compound  space group  case  experiment  theory  electron affinity [eV]
(110)-oriented zinc-blende gallium phosphide surface  #216  slab thickness = 9.6 Å  electron affinity = 3.45 eV (single crystal, (110) face, cleaved surface, approximate preliminary value, photoemission)  LDA  4.59